Computed values

Task: estimate the RPBE on rescaled r2SCAN geometries result for a free-standing (111) slab, 1.73 nm thick, of NiAl (space group Pm3̄m, cubic) (21 atomic layers, both faces Al-terminated) (remark: this method missed its lab check on elements' work functions).
Answer: work function Φ 4.21 eV

Q: What does rev-vdW-DF2 give for an adlayer of CH on Ru(10-11) (0.93 nm² cell)?
A: The Φ(θ = 1.1 nm⁻²) is 5.05 eV, the adsorbate Bader charge, averaged over the adlayer, at 1.1 adsorbates/nm² is -0.60 e, the Φ(θ = 4.3 nm⁻²) is 4.67 eV, the adsorbate Bader charge, averaged over the adlayer, at 4.3 adsorbates/nm² is -0.59 e, the Φ(θ = 7.6 nm⁻²) is 4.45 eV and the adsorbate Bader charge, averaged over the adlayer, at 7.6 adsorbates/nm² is -0.53 e.

Task: estimate the rev-vdW-DF2 result for NiSi(111) slab with Ni/Si termination and a CHC adsorbate layer (1.16 nm² cell) (remark: the surface itself rearranges).
Answer: Φ(θ = 2.6 nm⁻²) 4.60 eV, adsorbate Bader charge, averaged over the adlayer, at 2.6 adsorbates/nm² -2.30 e, Φ(θ = 4.3 nm⁻²) 4.29 eV, adsorbate Bader charge, averaged over the adlayer, at 4.3 adsorbates/nm² -2.27 e, Φ(θ = 5.2 nm⁻²) 4.13 eV and adsorbate Bader charge, averaged over the adlayer, at 5.2 adsorbates/nm² -2.16 e

Q: What does rev-vdW-DF2//r2SCAN+rVV10 give for Mo(110), with half a layer of O in threefold hollows (2×1) (1.12 nm² cell)?
A: The Φ is 5.33 eV.

Task: estimate the rev-vdW-DF2 result for an adlayer of CHC on Ni(111) (0.85 nm² cell).
Answer: Φ(θ = 4.7 nm⁻²) 4.54 eV, adsorbate Bader charge, averaged over the adlayer, at 4.7 adsorbates/nm² -0.68 e, Φ(θ = 5.9 nm⁻²) 4.27 eV, adsorbate Bader charge, averaged over the adlayer, at 5.9 adsorbates/nm² -0.62 e, Φ(θ = 7.1 nm⁻²) 4.08 eV and adsorbate Bader charge, averaged over the adlayer, at 7.1 adsorbates/nm² -0.60 e

Q: What does RPBE on rescaled r2SCAN geometries give for a free-standing (111) slab, 0.66 nm thick, of Rh (space group Fm3̄m, cubic) (3 atomic layers) (remark: this method missed its lab check on elements' work functions)?
A: The work function Φ is 4.86 eV.

Task: estimate the rev-vdW-DF2 result for an adlayer of NH on Si-terminated Mo3Si(110) (1.35 nm² cell).
Answer: Φ(θ = 8.9 nm⁻²) 2.66 eV and adsorbate Bader charge, averaged over the adlayer, at 8.9 adsorbates/nm² -1.25 e

Task: estimate the rev-vdW-DF2 result for an adlayer of (CH3)3CN on W(110) (1.14 nm² cell).
Answer: Φ(θ = 3.5 nm⁻²) 3.28 eV and adsorbate Bader charge, averaged over the adlayer, at 3.5 adsorbates/nm² -1.00 e

Task: estimate the r2SCAN+rVV10 result for Cl adsorbed on clean Ag(100), coverage 3.0 nm⁻² (1.33 nm² cell) (remark: this method missed its lab check on level shifts).
Answer: Φ 5.20 eV and change in work function from the unmodified surface 0.92 eV

Q: What does rev-vdW-DF2 give for an adlayer of NO on Ru/Si-terminated CsCl-type RuSi(110) (0.97 nm² cell) (remark: at best metastable in rev-vdW-DF2; lies above a mixture of thinner and denser layers in rev-vdW-DF2)?
A: The Φ(θ = 13.4 nm⁻²) is 6.52 eV, the adsorbate Bader charge, averaged over the adlayer, at 13.4 adsorbates/nm² is -0.76 e, the Φ(θ = 14.4 nm⁻²) is 6.40 eV and the adsorbate Bader charge, averaged over the adlayer, at 14.4 adsorbates/nm² is -0.68 e.

Q: What does DFT (r2SCAN) give for a freestanding [110]-oriented nanowire, 1.99 nm in diameter, of Cu (space group Fm3̄m, cubic) (69 atoms per repeat) (remark: this method missed its lab check on elements' work functions)?
A: The work function Φ is 4.59 eV.

Q: What does RPBE on rescaled r2SCAN geometries give for a free-standing (110) slab, 0.62 nm thick, of CoSi (space group P2₁3, cubic) (12 atomic layers, both faces Si-terminated and cut 0.58 Å above the next Co/Si layer) (remark: this method missed its lab check on elements' work functions)?
A: The work function Φ is 4.87 eV.

Q: What does r2SCAN+rVV10 give for a pseudomorphic Fe film on W(110) (1 monolayer)?
A: The Φ is 4.36 eV, the d_min(first layer–W_sub) is 2.53 Å, the mean Bader charge per first-layer atom is -0.03 e, the abs(m_s) per atom in the topmost layer, Hirshfeld partitioning is 2.90 μB and the ε_d − E_F (top layer) is -1.17 eV.

Q: What does RPBE on rescaled r2SCAN geometries give for a freestanding [001]-oriented nanowire, 0.79 nm in diameter, of TiSi₂ (space group Fddd, orthorhombic) (with a the shortest axis and c the longest, 30 atoms per repeat, as Ti10Si20) (remark: this method missed its lab check on elements' work functions; partly reconstructed from the ideal cut; counted from a Fermi level inside its gap)?
A: The work function Φ is 3.84 eV.

Task: estimate the rev-vdW-DF2 result for Sr/1H-TaS₂ free-standing monolayer with one S2 double vacancy, both S atoms of a column removed (one Sr atom) (where it lands, in a periodic sheet of 46 atoms).
Answer: φ on the metal-atom side 4.67 eV

Task: estimate the r2SCAN+rVV10 result for a pseudomorphic Zn film on Au(111) (3 monolayers).
Answer: Φ 4.54 eV, d_min(first layer–Au_sub) 2.68 Å, mean Bader charge per first-layer atom 0.26 e and abs(m_s) per atom in the topmost layer, Hirshfeld partitioning 0.00 μB

Q: What does DFT (r2SCAN) give for a freestanding [100]-oriented nanowire, 0.45 nm in diameter, of PtSi (space group Pnma, orthorhombic) (6 atoms per repeat, as Pt3Si3) (remark: this method missed its lab check on elements' work functions; partly reconstructed from the ideal cut; counted from a Fermi level inside its gap)?
A: The work function Φ is 4.61 eV.

Task: estimate the rev-vdW-DF2 result for an adlayer of IrCp on Ir(111) (1.61 nm² cell).
Answer: Φ(θ = 0.6 nm⁻²) 4.81 eV, adsorbate Bader charge, averaged over the adlayer, at 0.6 adsorbates/nm² 0.32 e, Φ(θ = 1.2 nm⁻²) 4.30 eV, adsorbate Bader charge, averaged over the adlayer, at 1.2 adsorbates/nm² 0.24 e, Φ(θ = 1.9 nm⁻²) 4.01 eV and adsorbate Bader charge, averaged over the adlayer, at 1.9 adsorbates/nm² 0.19 e

Q: What does rev-vdW-DF2 give for an adlayer of Cp on Al-terminated θ-CuAl2(001) (1.83 nm² cell) (remark: the surface itself rearranges)?
A: The Φ(θ = 4.4 nm⁻²) is 4.20 eV, the adsorbate Bader charge, averaged over the adlayer, at 4.4 adsorbates/nm² is -1.01 e, the Φ(θ = 4.9 nm⁻²) is 4.39 eV, the adsorbate Bader charge, averaged over the adlayer, at 4.9 adsorbates/nm² is -1.03 e, the Φ(θ = 5.5 nm⁻²) is 4.00 eV and the adsorbate Bader charge, averaged over the adlayer, at 5.5 adsorbates/nm² is -0.75 e.

Q: What does rev-vdW-DF2 give for an adlayer of TiCp on Al-terminated Al3Ti(110) (1.87 nm² cell) (remark: at best metastable in rev-vdW-DF2; a forced packing, past saturation)?
A: The Φ(θ = 4.8 nm⁻²) is 3.25 eV and the adsorbate Bader charge, averaged over the adlayer, at 4.8 adsorbates/nm² is 0.19 e.

Task: estimate the RPBE on rescaled r2SCAN geometries result for a freestanding [100]-oriented nanowire, 1.58 nm in diameter, of PtAl (space group P2₁3, cubic) (66 atoms per repeat, as Al33Pt33) (remark: this method missed its lab check on elements' work functions).
Answer: work function Φ 4.44 eV

Q: What does DFT (r2SCAN) give for a free-standing (001) slab, 0.78 nm thick, of MoSi₂ (space group I4/mmm, tetragonal) (6 atomic layers, both faces Si-terminated and cut 1.29 Å above the next Mo layer, with 9.7 Cl atoms/nm² adsorbed in an ordered layer on the top face) (remark: this method missed its lab check on elements' work functions)?
A: The average work function of the top and bottom surfaces is 4.87 eV.

Task: estimate the RPBE on rescaled r2SCAN geometries result for a free-standing (110) slab, 1.05 nm thick, of RuAl (space group Pm3̄m, cubic) (5 atomic layers, with 7.9 N atoms/nm² adsorbed in an ordered layer on the top face) (remark: this method missed its lab check on elements' work functions).
Answer: average work function of the top and bottom surfaces 5.06 eV

Q: What does rev-vdW-DF2 give for an adlayer of CH3CH(CH2)CH3 on Al/Co-terminated CoAl(110) (0.91 nm² cell)?
A: The Φ(θ = 1.1 nm⁻²) is 4.35 eV, the adsorbate Bader charge, averaged over the adlayer, at 1.1 adsorbates/nm² is -0.59 e, the Φ(θ = 2.2 nm⁻²) is 3.95 eV, the adsorbate Bader charge, averaged over the adlayer, at 2.2 adsorbates/nm² is -0.61 e, the Φ(θ = 3.3 nm⁻²) is 3.73 eV and the adsorbate Bader charge, averaged over the adlayer, at 3.3 adsorbates/nm² is -0.64 e.

Q: What does rev-vdW-DF2 give for the CH₃O adsorbate layer on the Si termination of ZrSi₂(021) (axis convention c < a < b) (0.92 nm² cell) (remark: the surface itself rearranges)?
A: The Φ(θ = 6.6 nm⁻²) is 2.87 eV, the adsorbate Bader charge, averaged over the adlayer, at 6.6 adsorbates/nm² is -0.83 e, the Φ(θ = 7.6 nm⁻²) is 2.84 eV, the adsorbate Bader charge, averaged over the adlayer, at 7.6 adsorbates/nm² is -0.84 e, the Φ(θ = 8.7 nm⁻²) is 2.61 eV and the adsorbate Bader charge, averaged over the adlayer, at 8.7 adsorbates/nm² is -0.84 e.

Task: estimate the RPBE on rescaled r2SCAN geometries result for a freestanding [110]-oriented nanowire, 1.16 nm in diameter, of Al₃Sc (space group Pm3̄m, cubic) (36 atoms per repeat, as Al27Sc9) (remark: this method missed its lab check on elements' work functions).
Answer: work function Φ 3.83 eV

Q: What does r2SCAN+rVV10 give for O adsorbed on clean Al(100), coverage 6.3 nm⁻² (1.27 nm² cell) (remark: a rebuilt layer, which a real surface needn't reach; this method missed its lab check on level shifts)?
A: The Φ is 3.96 eV and the change in work function from the unmodified surface is -0.46 eV.

Q: What does RPBE on rescaled r2SCAN geometries give for a free-standing 0.96 nm diameter [0001] nanowire of MoP (space group P-6m2) (16 atoms per repeat, as Mo8P8) (remark: this method missed its lab check on elements' work functions)?
A: The work function Φ is 4.33 eV.

Task: estimate the rev-vdW-DF2 result for an adlayer of atomic Al on Al-terminated γ-TiAl(110) (1.37 nm² cell).
Answer: Φ(θ = 0.7 nm⁻²) 4.38 eV, adsorbate Bader charge, averaged over the adlayer, at 0.7 adsorbates/nm² -0.16 e, Φ(θ = 8.8 nm⁻²) 4.71 eV, adsorbate Bader charge, averaged over the adlayer, at 8.8 adsorbates/nm² -0.04 e, Φ(θ = 11.0 nm⁻²) 4.32 eV and adsorbate Bader charge, averaged over the adlayer, at 11.0 adsorbates/nm² 0.04 e

Task: estimate the rev-vdW-DF2 result for TiN(100) slab with N/Ti termination and a NH₃ adsorbate layer (1.07 nm² cell).
Answer: Φ(θ = 7.5 nm⁻²) 2.44 eV, adsorbate Bader charge, averaged over the adlayer, at 7.5 adsorbates/nm² -0.12 e, Φ(θ = 11.2 nm⁻²) 2.27 eV and adsorbate Bader charge, averaged over the adlayer, at 11.2 adsorbates/nm² -0.06 e

Task: estimate the rev-vdW-DF2 result for Si adatom layer on Si-terminated NbSi₂(101̄2) (1.53 nm² cell) (remark: at best metastable in rev-vdW-DF2).
Answer: Φ(θ = 15.6 nm⁻²) 4.73 eV and adsorbate Bader charge, averaged over the adlayer, at 15.6 adsorbates/nm² -0.04 e

Q: What does rev-vdW-DF2 give for an adlayer of C6H6 on Mo/N-terminated β-Mo2N(001) (1.08 nm² cell) (remark: at best metastable in rev-vdW-DF2)?
A: The Φ(θ = 2.8 nm⁻²) is 3.74 eV and the adsorbate Bader charge, averaged over the adlayer, at 2.8 adsorbates/nm² is -0.83 e.